First-principles data

With DFT-r2SCAN, we obtain for Na4PbS4 in P-421c an electrons per atom (filled shells, Pb 6s) of 1.4, a band centre from the valence band top (filled shells, Pb 6s) of -8.24 eV, an electrons per atom (filled shells, Pb 6p) of 1.9, an electrons per atom (filled shells, S 3p) of 5.0 and a band centre from the valence band top (filled shells, S 3p) of -1.23 eV.